Simulation summary

[r²SCAN] CuAgAl2 in #63 (remark: metallic, and in good metals electrons carry most of the heat): B/G = 4.62, longitudinal wave speed cL = 4.65 km s⁻¹, S-wave velocity VS = 1.91 km s⁻¹, mean sound speed = 2.16 km s⁻¹, TD = 261 K, glass limit of κ_lat = 0.78 W/m-K
[r²SCAN] CaAl2SiN4 in Pmn21: me* = 0.44 m_0
[r²SCAN] RuRh2Pt2 in #71, ruthenium-99 Mössbauer spectra: isomer shift (IS) at the Ru site relative to Ru metal = -0.11 mm/s, quadrupole coupling eQV_zz at the Ru site = -0.08 mm/s, EFG Vzz (Ru) = -1.10 ×10²¹ V/m², Ru quadrupolar asymmetry parameter ηQ = 0.06
[r²SCAN] Pt5HgP in #123: mean atomic volume = 15.9 A^3/atom
[r²SCAN] DyRh2Si2 in #139: Dy 5d PDOS at EF (states/eV/Dy atom) = 0.67, Rh 4d PDOS at EF (states/eV/Rh atom) = 0.39, Si 3p PDOS at EF (states/eV/Si atom) = 0.24
[r²SCAN] Y2CuAgSn2 in #6: heat of formation = -0.64 eV per atom
[r²SCAN] Zn4MnS5 in #8: largest magnetic moment from the spin density integrated over an atomic sphere = 4.13 μB
[r²SCAN] Sr6Mg5In in #65 (remark: metallic, and in good metals electrons carry most of the heat): B/G = 1.57, longitudinal wave speed cL = 3.75 km s⁻¹, S-wave velocity VS = 2.20 km s⁻¹, mean sound speed = 2.44 km s⁻¹, TD = 220 K, glass limit of κ_lat = 0.42 W/m-K
[r²SCAN] HfNbMnFe in #99: bulk modulus = 186 GPa
[r²SCAN] NiTeS in Pmn21: EFG Vzz (Ni) = 1.80 ×10²¹ V/m², Ni quadrupolar asymmetry parameter ηQ = 0.73, Ni quadrupolar coupling magnitude = 7.06 MHz, highest pure quadrupole resonance frequency of nickel = 3.83 MHz, EFG Vzz (Te) = 62.9 ×10²¹ V/m², Te quadrupolar asymmetry parameter ηQ = 0.23
[r²SCAN] Mg3TiTa3N8 in R-3m: real part of the dielectric function at 633 nm = 8.1, optical dielectric constant (imaginary part, 633 nm) = 0.40
[r²SCAN] IrPd2Sb6 in P-31m: mean atoms-in-molecules (AIM) charge on Ir = -0.82 e, mean atoms-in-molecules (AIM) charge on Pd = -0.59 e, mean atoms-in-molecules (AIM) charge on Sb = 0.33 e